Compound; Symmetry; Method; Result
double perovskite Sr₂InNbO₆; No. 14; DFT-r2SCAN; "√⟨u_a²⟩ of Nb at 298 K 0.057 angstrom; Nb rms displacement from equilibrium along b, ⟨u_b²⟩^(1/2), at 298 K 0.057 angstrom; u_rms of Nb along c at 298 K 0.057 angstrom; √⟨u_a²⟩ of O at 298 K 0.087 angstrom; O rms displacement from equilibrium along b, ⟨u_b²⟩^(1/2), at 298 K 0.092 angstrom; u_rms of O along c at 298 K 0.089 angstrom"
monoclinic LiBa₃IrO₆; No. 15; DFT-r2SCAN; "√⟨u_a²⟩ of Ir at 298 K 0.066 angstrom; Ir rms displacement from equilibrium along b, ⟨u_b²⟩^(1/2), at 298 K 0.063 angstrom; u_rms of Ir along c at 298 K 0.063 angstrom; √⟨u_a²⟩ of O at 298 K 0.097 angstrom; O rms displacement from equilibrium along b, ⟨u_b²⟩^(1/2), at 298 K 0.095 angstrom; u_rms of O along c at 298 K 0.095 angstrom"
orthorhombic Cs₃Cu₂Br₅; No. 62; r²SCAN+rVV10; "√⟨u_a²⟩ of Cs at 298 K 0.183 angstrom; Cs rms displacement from equilibrium along b, ⟨u_b²⟩^(1/2), at 298 K 0.168 angstrom; u_rms of Cs along c at 298 K 0.189 angstrom; √⟨u_a²⟩ of Cu at 298 K 0.200 angstrom; Cu rms displacement from equilibrium along b, ⟨u_b²⟩^(1/2), at 298 K 0.233 angstrom; u_rms of Cu along c at 298 K 0.172 angstrom"
tetragonal Zn₂GaPN₄; No. 82; DFT-r2SCAN; "u_rms of Zn along c at 298 K 0.072 angstrom; square root of the mean-square displacement (MSD) of Zn along an axis normal to c at 298 K 0.067 angstrom; u_rms of Ga along c at 298 K 0.058 angstrom; square root of the mean-square displacement (MSD) of Ga along an axis normal to c at 298 K 0.058 angstrom; u_rms of P along c at 298 K 0.052 angstrom; square root of the mean-square displacement (MSD) of P along an axis normal to c at 298 K 0.051 angstrom"
rhombohedral BaHgO₂; No. 166; DFT-r2SCAN; "u_rms of Ba along c at 298 K 0.123 angstrom; square root of the mean-square displacement (MSD) of Ba along an axis normal to c at 298 K 0.116 angstrom; u_rms of Hg along c at 298 K 0.101 angstrom; square root of the mean-square displacement (MSD) of Hg along an axis normal to c at 298 K 0.141 angstrom; u_rms of O along c at 298 K 0.106 angstrom; square root of the mean-square displacement (MSD) of O along an axis normal to c at 298 K 0.149 angstrom"
rhombohedral NiTi₃V₂(PO₄)₆; No. 146; r²SCAN+U; "u_rms of P along c at 298 K 0.069 angstrom; square root of the mean-square displacement (MSD) of P along an axis normal to c at 298 K 0.060 angstrom; u_rms of O along c at 298 K 0.092 angstrom; square root of the mean-square displacement (MSD) of O along an axis normal to c at 298 K 0.093 angstrom"
monoclinic MgCo₂V₂O₈; No. 12; r²SCAN+U; "√⟨u_a²⟩ of V at 298 K 0.058 angstrom; V rms displacement from equilibrium along b, ⟨u_b²⟩^(1/2), at 298 K 0.066 angstrom; u_rms of V along c at 298 K 0.061 angstrom; √⟨u_a²⟩ of O at 298 K 0.079 angstrom; O rms displacement from equilibrium along b, ⟨u_b²⟩^(1/2), at 298 K 0.080 angstrom; u_rms of O along c at 298 K 0.080 angstrom"
rhombohedral Zn₃GaCr₈S₁₆; No. 160; DFT-r2SCAN; "u_rms of Zn along c at 298 K 0.089 angstrom; square root of the mean-square displacement (MSD) of Zn along an axis normal to c at 298 K 0.088 angstrom; u_rms of Ga along c at 298 K 0.081 angstrom; square root of the mean-square displacement (MSD) of Ga along an axis normal to c at 298 K 0.080 angstrom; u_rms of Cr along c at 298 K 0.073 angstrom; square root of the mean-square displacement (MSD) of Cr along an axis normal to c at 298 K 0.073 angstrom"
monoclinic Mn₃OF₅; No. 12; r²SCAN+U; "√⟨u_a²⟩ of Mn at 298 K 0.083 angstrom; Mn rms displacement from equilibrium along b, ⟨u_b²⟩^(1/2), at 298 K 0.094 angstrom; u_rms of Mn along c at 298 K 0.086 angstrom; √⟨u_a²⟩ of O at 298 K 0.082 angstrom; O rms displacement from equilibrium along b, ⟨u_b²⟩^(1/2), at 298 K 0.125 angstrom; u_rms of O along c at 298 K 0.081 angstrom"
triclinic Lu₃CuO₆; No. 2; DFT-r2SCAN; "√⟨u_a²⟩ of O at 298 K 0.078 angstrom; O rms displacement from equilibrium along b, ⟨u_b²⟩^(1/2), at 298 K 0.073 angstrom; u_rms of O along c at 298 K 0.079 angstrom"
orthorhombic DyMoB₄; No. 55; DFT-r2SCAN; "√⟨u_a²⟩ of B at 298 K 0.059 angstrom; B rms displacement from equilibrium along b, ⟨u_b²⟩^(1/2), at 298 K 0.058 angstrom; u_rms of B along c at 298 K 0.063 angstrom"
La7Pd3; P63mc; DFT-r2SCAN; "u_rms of La along c at 298 K 0.132 angstrom; square root of the mean-square displacement (MSD) of La along an axis normal to c at 298 K 0.135 angstrom; u_rms of Pd along c at 298 K 0.152 angstrom; square root of the mean-square displacement (MSD) of Pd along an axis normal to c at 298 K 0.132 angstrom"
Sr2TmTaO6; P21/c; DFT-r2SCAN; "√⟨u_a²⟩ of Sr at 298 K 0.084 angstrom; Sr rms displacement from equilibrium along b, ⟨u_b²⟩^(1/2), at 298 K 0.088 angstrom; u_rms of Sr along c at 298 K 0.085 angstrom; √⟨u_a²⟩ of Tm at 298 K 0.060 angstrom; Tm rms displacement from equilibrium along b, ⟨u_b²⟩^(1/2), at 298 K 0.059 angstrom; u_rms of Tm along c at 298 K 0.060 angstrom"
LiNdP4O12; C2/c; DFT-r2SCAN; "√⟨u_a²⟩ of Li at 298 K 0.120 angstrom; Li rms displacement from equilibrium along b, ⟨u_b²⟩^(1/2), at 298 K 0.101 angstrom; u_rms of Li along c at 298 K 0.118 angstrom; √⟨u_a²⟩ of Nd at 298 K 0.076 angstrom; Nd rms displacement from equilibrium along b, ⟨u_b²⟩^(1/2), at 298 K 0.073 angstrom; u_rms of Nd along c at 298 K 0.076 angstrom"
orthorhombic CaMg₂ZnF₈; No. 65; DFT-r2SCAN; "√⟨u_a²⟩ of Zn at 298 K 0.086 angstrom; Zn rms displacement from equilibrium along b, ⟨u_b²⟩^(1/2), at 298 K 0.093 angstrom; u_rms of Zn along c at 298 K 0.075 angstrom; √⟨u_a²⟩ of F at 298 K 0.112 angstrom; F rms displacement from equilibrium along b, ⟨u_b²⟩^(1/2), at 298 K 0.119 angstrom; u_rms of F along c at 298 K 0.095 angstrom"
L-SbOF; -; r²SCAN+rVV10; "√⟨u_a²⟩ of F at 298 K 0.129 angstrom; F rms displacement from equilibrium along b, ⟨u_b²⟩^(1/2), at 298 K 0.148 angstrom; u_rms of F along c at 298 K 0.186 angstrom"
tetragonal Ba₂Ca₂BiAsO; No. 107; r²SCAN+rVV10; "u_rms of As along c at 298 K 0.100 angstrom; square root of the mean-square displacement (MSD) of As along an axis normal to c at 298 K 0.097 angstrom; u_rms of O along c at 298 K 0.119 angstrom; square root of the mean-square displacement (MSD) of O along an axis normal to c at 298 K 0.089 angstrom"
C40 CrSi2; P6222; DFT-r2SCAN; "u_rms of Cr along c at 298 K 0.048 angstrom; square root of the mean-square displacement (MSD) of Cr along an axis normal to c at 298 K 0.047 angstrom; u_rms of Si along c at 298 K 0.058 angstrom; square root of the mean-square displacement (MSD) of Si along an axis normal to c at 298 K 0.059 angstrom"
rhombohedral KNdS₂; No. 166; r²SCAN+rVV10; "u_rms of K along c at 298 K 0.111 angstrom; square root of the mean-square displacement (MSD) of K along an axis normal to c at 298 K 0.127 angstrom; u_rms of Nd along c at 298 K 0.100 angstrom; square root of the mean-square displacement (MSD) of Nd along an axis normal to c at 298 K 0.082 angstrom; u_rms of S along c at 298 K 0.097 angstrom; square root of the mean-square displacement (MSD) of S along an axis normal to c at 298 K 0.093 angstrom"
orthorhombic MgZnHfO₄; No. 74; DFT-r2SCAN; "√⟨u_a²⟩ of Hf at 298 K 0.074 angstrom; Hf rms displacement from equilibrium along b, ⟨u_b²⟩^(1/2), at 298 K 0.053 angstrom; u_rms of Hf along c at 298 K 0.062 angstrom; √⟨u_a²⟩ of O at 298 K 0.072 angstrom; O rms displacement from equilibrium along b, ⟨u_b²⟩^(1/2), at 298 K 0.069 angstrom; u_rms of O along c at 298 K 0.071 angstrom"
RbGaS2; C2/c; r²SCAN+rVV10; "√⟨u_a²⟩ of S at 298 K 0.122 angstrom; S rms displacement from equilibrium along b, ⟨u_b²⟩^(1/2), at 298 K 0.122 angstrom; u_rms of S along c at 298 K 0.116 angstrom"
monoclinic YScO₂Te; No. 11; DFT-r2SCAN; "√⟨u_a²⟩ of Y at 298 K 0.079 angstrom; Y rms displacement from equilibrium along b, ⟨u_b²⟩^(1/2), at 298 K 0.070 angstrom; u_rms of Y along c at 298 K 0.071 angstrom; √⟨u_a²⟩ of Sc at 298 K 0.084 angstrom; Sc rms displacement from equilibrium along b, ⟨u_b²⟩^(1/2), at 298 K 0.082 angstrom; u_rms of Sc along c at 298 K 0.072 angstrom"
hexagonal KLiBeF₄; No. 173; DFT-r2SCAN; "u_rms of K along c at 298 K 0.138 angstrom; square root of the mean-square displacement (MSD) of K along an axis normal to c at 298 K 0.146 angstrom; u_rms of Li along c at 298 K 0.124 angstrom; square root of the mean-square displacement (MSD) of Li along an axis normal to c at 298 K 0.134 angstrom; u_rms of Be along c at 298 K 0.114 angstrom; square root of the mean-square displacement (MSD) of Be along an axis normal to c at 298 K 0.117 angstrom"
rhombohedral Ba₃LaYS₆; No. 167; r²SCAN+rVV10; "u_rms of S along c at 298 K 0.095 angstrom; square root of the mean-square displacement (MSD) of S along an axis normal to c at 298 K 0.105 angstrom"
orthorhombic ZrNbP; No. 62; DFT-r2SCAN; "√⟨u_a²⟩ of P at 298 K 0.065 angstrom; P rms displacement from equilibrium along b, ⟨u_b²⟩^(1/2), at 298 K 0.060 angstrom; u_rms of P along c at 298 K 0.065 angstrom"
Sm2SnS5; Pbam; DFT-r2SCAN; "√⟨u_a²⟩ of Sm at 298 K 0.097 angstrom; Sm rms displacement from equilibrium along b, ⟨u_b²⟩^(1/2), at 298 K 0.080 angstrom; u_rms of Sm along c at 298 K 0.071 angstrom; √⟨u_a²⟩ of Sn at 298 K 0.090 angstrom; Sn rms displacement from equilibrium along b, ⟨u_b²⟩^(1/2), at 298 K 0.079 angstrom; u_rms of Sn along c at 298 K 0.073 angstrom"
TiCoP; Pnma; DFT-r2SCAN; "√⟨u_a²⟩ of Ti at 298 K 0.056 angstrom; Ti rms displacement from equilibrium along b, ⟨u_b²⟩^(1/2), at 298 K 0.061 angstrom; u_rms of Ti along c at 298 K 0.055 angstrom; √⟨u_a²⟩ of Co at 298 K 0.056 angstrom; Co rms displacement from equilibrium along b, ⟨u_b²⟩^(1/2), at 298 K 0.056 angstrom; u_rms of Co along c at 298 K 0.057 angstrom"
trigonal KNaThF₆; No. 147; DFT-r2SCAN; "u_rms of F along c at 298 K 0.121 angstrom; square root of the mean-square displacement (MSD) of F along an axis normal to c at 298 K 0.119 angstrom"
tetragonal Zr₂TiNi₄Sb₄; No. 121; DFT-r2SCAN; "u_rms of Sb along c at 298 K 0.070 angstrom; square root of the mean-square displacement (MSD) of Sb along an axis normal to c at 298 K 0.069 angstrom"
tolbachite (CuCl₂); -; r²SCAN+rVV10; "√⟨u_a²⟩ of Cu at 298 K 0.158 angstrom; Cu rms displacement from equilibrium along b, ⟨u_b²⟩^(1/2), at 298 K 0.103 angstrom; u_rms of Cu along c at 298 K 0.172 angstrom; √⟨u_a²⟩ of Cl at 298 K 0.157 angstrom; Cl rms displacement from equilibrium along b, ⟨u_b²⟩^(1/2), at 298 K 0.113 angstrom; u_rms of Cl along c at 298 K 0.158 angstrom"
monoclinic Bi₂FeO(SeO₃)₂Cl₃; No. 11; r²SCAN+U+rVV10; "√⟨u_a²⟩ of Bi at 298 K 0.105 angstrom; Bi rms displacement from equilibrium along b, ⟨u_b²⟩^(1/2), at 298 K 0.097 angstrom; u_rms of Bi along c at 298 K 0.119 angstrom; √⟨u_a²⟩ of Fe at 298 K 0.092 angstrom; Fe rms displacement from equilibrium along b, ⟨u_b²⟩^(1/2), at 298 K 0.073 angstrom; u_rms of Fe along c at 298 K 0.091 angstrom"
rhombohedral CuInF₆; No. 148; DFT-r2SCAN; "u_rms of Cu along c at 298 K 0.072 angstrom; square root of the mean-square displacement (MSD) of Cu along an axis normal to c at 298 K 0.078 angstrom; u_rms of In along c at 298 K 0.078 angstrom; square root of the mean-square displacement (MSD) of In along an axis normal to c at 298 K 0.083 angstrom; u_rms of F along c at 298 K 0.114 angstrom; square root of the mean-square displacement (MSD) of F along an axis normal to c at 298 K 0.108 angstrom"